Formula  System  Theory  Remark  Result
a shorted capacitor of wurtzite Al0.67Sc0.33N (0001) between Ru(0001) electrodes  8 cation planes thick, ordered alloy with zigzag chains of the rarer cation, hcp Ru strained to fit the film, abrupt single-domain model, with 2/3 N added for each outermost cation at its top interface  PBEsol on r2SCAN+rVV10 geometries  not checked against measurements  Φ_Bn(P↑) − Φ_Bn(P↓), averaged over both interfaces -0.21 eV; [E(P↑) − E(P↓)]/A -1.90 J/m2
a shorted capacitor of polar (Pca21) Hf0.5Zr0.5O2 (111) between Pt(111) electrodes  6 cation planes thick, ordered alloy, fcc Pt strained to fit the film, abrupt single-domain model, polarization counted from cubic fluorite, with 1 O removed for each outermost cation at its top interface  TASK on r2SCAN+rVV10 geometries  not checked against measurements; an electrode reconstructed  Φ_Bn(P↑) − Φ_Bn(P↓), averaged over both interfaces -0.34 eV
wurtzite-phase Al₀.₆₇Sc₀.₃₃N (0001) layer between two grounded Ti-terminated TiN (111) contacts  8 cation planes thick, ordered alloy with zigzag chains of the rarer cation, rock-salt TiN strained to fit the film, abrupt single-domain model, with Al in place of all the outermost cations at its top interface  r2SCAN+rVV10  not checked against measurements; the electrode is strained by up to 5.6%  Φ_Bn(P↑) − Φ_Bn(P↓), averaged over both interfaces -0.11 eV; [E(P↑) − E(P↓)]/A 0.23 J/m2; bias V_TE on the top electrode for degenerate ±P states (linear approximation) -0.10 V